We ran r²SCAN on HfIn [Pm-3m] and found that its DOS within ~0.2 eV of E_F is 1.106 states/eV per atom and its ⟨v_F⟩ is 4.194 10⁵ m/s. When BaMoO3 [Pm-3m] (on the lattice of BaBiO3) is calculated with PBEsol, the DOS within ~0.2 eV of E_F is 0.561 states/eV per atom. When β′-TiNi2Al is calculated with LDA, the DOS within ~0.2 eV of E_F is 0.834 states/eV per atom and the ⟨v_F⟩ is 3.120 10⁵ m/s. When tetragonal perovskite monostrontium ruthenate [I4/mcm, #140] is calculated with PBE, the DOS within ~0.2 eV of E_F is 0.443 states/eV per atom, the spin polarisation of the electronic states near the Fermi level is -34.43 % and the max. atomic spin moment m_s is 1.007 μ_B. Experimentally, SrRuO3 (perovskite, Pnma) has an ordered moment of 1.4 μB (for Ru, neutron diffraction).